* CdZnTe2 (R3m): revPBE theoretical lowest direct bandgap 0.748 eV
* titanium tungsten oxide (TiWO5) (Pmn2_1), (100) facet, 5.7 Å film: HSE03 theoretical lowest direct bandgap 3.552 eV
* hexagonal diamond (carbon), (10-10) facet, 4.3 Å film, hydrogen-capped: HSEsol theoretical lowest direct bandgap 3.422 eV [measured: bulk C (diamond, Fd-3m): smallest direct gap = 7.3 eV]
* iridarsenite (iridium diarsenide) (P2_1/c): DFT (PBEsol) theoretical lowest direct bandgap 1.006 eV